First-principles data

r2SCAN+rVV10 gives the band of the C-H stretch of CH bonded to two C and Ru (4 modes per cell) at the reacting site after the step O-H* + Ru(EtCp)2 → O-Ru(EtCp)* + EtCpH on hydroxylated α-Al2O3(0001), with 15.3 bridging OH per nm² (1.4 nm² cell) (remark: such values missed their lab check in r2SCAN+rVV10; the product may have lower forms) an intensity-weighted harmonic frequency ΣI_iω_i/ΣI_i of 3185 cm⁻¹, a fundamental frequency in the Morse oscillator model of 3055 cm⁻¹ and a vibrational wavenumber in the harmonic approximation with hydrogen exchanged for deuterium of 2360 cm⁻¹.
PBEsol on rescaled r2SCAN geometries gives cleavage through a sheet of Fe on Ti sites in the (100) plane of TiN (space group Fm-3m) (2.79 Fe per nm² or 1 per 4 primitive cells of the plane, neutral cell, cut between atomic planes 2.12 Å apart, with Ti and N outermost on both sides) (remark: not checked against measurements) a relaxed ΔW<sub>sep</sub> per Fe atom (bulk-to-surface E<sub>seg</sub>, negative if embrittling) of -0.20 eV, a relative change in relaxed cleavage energy compared with the pristine crystal of -3.0 % and a relaxed cleavage energy (sum over both faces) of 2.89 J m⁻².
PBE0-D3(BJ)//ωB97X-D3(BJ) (ωB97X-V for some structures) predicts that the reactant complex of the gas-phase ligand exchange ReCl5 + SiH(CH3)3 → ReHCl4 + SiCl(CH3)3 (triplet) (remark: not checked against measurements; strong spin-orbit coupling is left out) has a ΔH(298 K) relative to separated reactants of -48.6 kJ mol⁻¹.
harmonic transition-state theory on r2SCAN+rVV10//rev-vdW-DF2 predicts that CH<sub>3</sub>CH<sub>2</sub>OH* → CH<sub>3</sub>CH<sub>2</sub>O* + H* on Ru(0001) precovered with 1.3 cod nm⁻² (1.59 nm² cell, cod: 1,5-cyclooctadiene) (remark: the same calculation in rev-vdW-DF2 missed its lab check on clean surfaces' barriers) has a 200 °C forward rate constant, log10(k/s⁻¹) of 8.2, a 300 °C forward rate constant, log10(k/s⁻¹) of 8.9, a 400 °C forward rate constant, log10(k/s⁻¹) of 9.5 and a 300 °C reverse rate constant per site at unit coverages, log10(k/s⁻¹) of 1.4.
DD-PBE0 on HSE06 geometries predicts that iron at the germanium position (Fe<sub>Ge</sub>) in tetragonal germania (charge -1, spin 5/2, about D2h symmetry, nucleus: O with 2 Ge at 1.84 to 1.85 Å and 1 Fe at 1.96 Å, 1.96 Å from the atom with the most spin, mean of 4 alike) (remark: the sign means little, as η is near 1) has a ¹⁷O NQCC of 6.38 MHz.
HSE06 hybrid DFT predicts that the nitrogen-vacancy pair (N<sub>C</sub>–V<sub>C</sub>) in 4H-silicon carbide (space group P6<sub>3</sub>mc, no. 186) (one C(h) and one C(k) site, total magnetic moment 0 μB in charge state +1 and 1 μB in charge state 0, metastable configuration for charge +1) (remark: such values missed their lab check) has a 0 K emission peak width (FWHM) for capture of a CBM electron by the +1 charge state of 0.40 eV and a 0 K emission peak width (FWHM) for capture of a VBM hole by the 0 charge state of 0.39 eV.
r2SCAN meta-GGA gives an In atom (neighbours O at 2.09, 2.11, 2.14, 2.14 and 2.29 Å; nearest metal Ga at 3.08 Å; 3.05 Å from the defect) at an O vacancy with two H 3.0 Å away (charge +1; as H2; the missing O was bonded to 1 Ga and 2 Zn; the metals nearest to the vacant site are Ga at 1.8 Å, Zn at 2.6 Å, Zn at 2.8 Å, In at 3.1 Å and Ga at 3.7 Å) in amorphous InGaZnO4 of low density (4.75 g/cm³) (remark: not checked against measurements; a learned potential made the glass; the structure isn't a minimum in HSE06; this method's Ga and In couplings were 30 to 70% too small in two measured radicals; the isotropic part lacks core polarization; this form is never the stable one in HSE06) a ¹¹⁵In isotropic hyperfine coupling constant of -22.9 MHz, a smallest-magnitude principal value of the ¹¹⁵In hyperfine tensor of -20.6 MHz, an A<sub>mid</sub>(¹¹⁵In) (hyperfine principal value of intermediate magnitude) of -23.3 MHz and a principal value of A(¹¹⁵In) with the largest magnitude of -24.8 MHz.
LC-ωPBE-D3(BJ)/SMD//B3LYP-D4 predicts that the solution-phase Si-Si bond oxidation of Si(SiH<sub>3</sub>)F<sub>2</sub>-SiH<sub>3</sub> (Si cluster model, oxidizer: H<sub>2</sub>O<sub>2</sub>, solvent: water) (2 extra explicit H2O, [etchant] = 1 M, multistep oxidation pathway) (remark: this method missed its lab check) has a Gibbs free energy of the reactant complex relative to the separated reactants at 25 °C of 19.8 kJ mol⁻¹, a Gibbs free energy change for forming the intermediate adduct from the separated reactants at 25 °C of 43.9 kJ mol⁻¹, a Gibbs free energy of TS2 (Si–O bond formation, Si–Si and O–O bond cleavage, 2 H transfers) relative to the separated reactants at 25 °C of 76.2 kJ mol⁻¹ and a relative free energy of the product complex (PC) at 25 °C, with the sum of the isolated reactants set to zero of -517.1 kJ mol⁻¹.
PBEsol on HSE06 geometries predicts that the nitrogen-tantalum pair (N<sub>O</sub>–Ta<sub>Zr</sub>) in monoclinic zirconium dioxide (charge -1, spin 1/2, on the O site with 4 Zr at a mean 2.21 Å, about C1 symmetry, nucleus: O with 1 Ta at 2.13 Å and 3 Zr at 2.19 to 2.28 Å, 2.13 Å from the atom with the most spin) has a ¹⁷O isotropic hyperfine coupling constant of 2.10 MHz, an A<sub>dip</sub>(¹⁷O) (A∥ = A<sub>iso</sub> + 2A_dip) of -3.92 MHz, a ¹⁷O NQCC of -0.95 MHz and an integrated spin magnetization in the atom's Voronoi volume of 0.047 electrons.
PBEsol ΔSCF on r2SCAN+rVV10 geometries gives an F atom (bonded to Si of the surface; F-surface Si 1.60 Å) of reacted ClF3 (split into Cl (on Si), 2 × F (on Si) and Cl2FSi (with Cl2Si from the slab, with no bond to the surface)) on Si(111) surface with each outermost Si atom capped by one Cl atom (θ = 0.87 nm⁻²) (remark: other products may be lower) an E<sub>B</sub>(F 1s) (adsorbate-free surface E<sub>vac</sub> = 0, calibrated to one experimental line) of 690.79 eV.
RPBE on r2SCAN geometries gives dissolved W in TiSi<sub>2</sub> (titanium disilicide) (space group Cmcm, no. 63) (chemical potentials bounded by the elemental phases or spontaneous vacancy formation, competing compounds not considered) (remark: not checked against measurements) an equilibrium E<sub>a</sub> for interstitial diffusion from the ground-state site, Ti-rich of 5.09 eV and an equilibrium E<sub>a</sub> for interstitial diffusion from the ground-state site, Si-rich of 5.90 eV.
LAK on r2SCAN geometries gives a Ga atom (bonded to 5 O; 3.74 Å from the defect) at interstitial H (charge -1; as H on metal; nearest metals Zn at 1.8 Å, In at 1.9 Å, Ga at 2.9 Å, Zn at 2.9 Å and In at 3.1 Å) in amorphous In-Ga-Zn oxide (In:Ga:Zn = 1:4:1) (remark: such values missed their lab check; a learned potential made the glass; usually not the lowest form at this charge) a ⁷¹Ga quadrupole coupling C_Q (eQV_zz/h) of -12.0 MHz.
PBE0-D3(BJ) on r2SCAN+rVV10 geometries predicts that the reaction Si-O + H2O → Si-OH + H-O of one molecule with one Si-O bond in amorphous phase of TiSi<sub>2</sub>O<sub>6</sub> (attack on Si bonded to 4 O, cleaving one typical 1.61 Å bond to O that bridges 2 Si at 155°) (remark: barely checked against measurements; a learned potential made the glass; other bonds change too; probably about 0.2 eV too low, to judge by coupled cluster on molecules; the search is unsure in glasses with a metal; includes the molecule's move from another atom, where it may react more easily) has an E<sub>act</sub> with respect to the molecule's most favorable state next to the bond of 1.74 eV.
HSE06 hybrid DFT predicts that the boron-copper pair (B<sub>Si</sub>–Cu<sub>i</sub>) in alpha-quartz silicon dioxide (total magnetization (μB): 0 for q = 0, 1 for q = -1) (remark: one charge is never the lowest (negative U)) has a ΔQ (0/-1) of 5.17 amu^½ Å and a maximum ionic displacement between the 0 and -1 charge states of 0.51 angstrom.
RPBE-D3(0) on r2SCAN+rVV10 geometries gives one H atom on freestanding h-BN monolayer with a 4-atom nanopore (one B and its 3 nearest neighbours missing) (at the penetration transition state) (remark: bonds of the sheet break open) a net spin magnetisation of 1 μ_B.
LAK on r2SCAN geometries predicts that an O atom (bonded to 4 Zn; 2.77 Å from the defect) at interstitial H (charge -1; as H on metal; nearest metals Zn at 1.7 Å, In at 1.9 Å, In at 2.8 Å, Zn at 2.8 Å and Zn at 2.9 Å) in amorphous In-Zn oxide (In:Zn = 1:5) (remark: such values missed their lab check; a learned potential made the glass; usually not the lowest form at this charge) has an electric quadrupole coupling constant C_Q of the O-17 nucleus of 1.88 MHz.